RbMo4O12 (C2/m) | r2SCAN+rVV10 | shear modulus 30 GPa | Young's modulus E 76 GPa
KZn4Sb3 (P4/mmm) | r2SCAN+rVV10 | shear modulus 10 GPa | Young's modulus E 26 GPa
Zr2CN (P4/mmm), NM calculation | DFT (r2SCAN) | shear modulus 184 GPa | Young's modulus E 443 GPa
ScRhAl (Pnma) | DFT (r2SCAN) | shear modulus 38 GPa | Young's modulus E 105 GPa
SiPN3 (Cc) | DFT-PBE | shear modulus 106 GPa | Young's modulus E 254 GPa
BaAgO2Cl (Cmcm) | r2SCAN+rVV10 | shear modulus 18.5 GPa | Young's modulus E 48.4 GPa
TbRu2Si2 (I4/mmm) | DFT-PBE | shear modulus 79.9 GPa | Young's modulus E 204 GPa
O3-nickel dioxide | r2SCAN+rVV10 | shear modulus 52 GPa | Young's modulus E 129 GPa
gold dioxide (P2/m) | DFT (r2SCAN) | shear modulus 36 GPa | Young's modulus E 93 GPa
La2Au2In (P4/mbm) | DFT (r2SCAN) | shear modulus 24 GPa | Young's modulus E 65 GPa
Ru2BP (Pmn21) | DFT (r2SCAN) | shear modulus 114 GPa | Young's modulus E 300 GPa
TaReSi (Ima2) | DFT (r2SCAN) | shear modulus 124 GPa | Young's modulus E 322 GPa